SrCaPt8B2 (P-31m) by r²SCAN+D3(BJ) → density of states within about 0.4 eV of the Fermi level 0.469 states/eV per atom
TbNiBC (P4/nmm) by HSE06 → density of states within about 0.4 eV of the Fermi level 0.153 states/eV per atom, spin polarisation near the Fermi level 11.66 %, largest spin moment on one atom 5.951 μB
Rh4Ge3Si (Pm) by PBEsol → density of states within about 0.4 eV of the Fermi level 0.424 states/eV per atom
C15 TiCo2 (Fd-3m) by LDA → density of states within about 0.4 eV of the Fermi level 1.426 states/eV per atom
Y8GaGe3Te4 (R-3m) by HSE06 → density of states within about 0.4 eV of the Fermi level 0.312 states/eV per atom
V4Ni5 (I4/mmm) by WC → density of states within about 0.4 eV of the Fermi level 1.189 states/eV per atom
Y2IrAuC (P4/mmm) by rev-vdW-DF2 → density of states within about 0.4 eV of the Fermi level 0.384 states/eV per atom
Nb3Ru5B2 (P4/mbm), neutral Ru vacancy (4-fold site), 40-atom cell by r²SCAN → density of states within about 0.4 eV of the Fermi level 0.286 states/eV per atom